{"formula": "SiO2(101) (α-cristobalite, 4.9 single silanols/nm²)", "case": "band of the torsion of OH bonded to Si (one mode per cell) at the reacting site before the step O-HfCl3* + MeNH2 → O-HfCl2(NHMe)* + HCl (earlier: HfCl4 binds at O-H and loses Cl as HCl), A_cell = 1.6 nm²", "xc": "PBEsol", "remark": "not checked against measurements; rough, from few k-points", "infrared intensity (per cell, summed over both in-plane directions) [km/mol]": 120}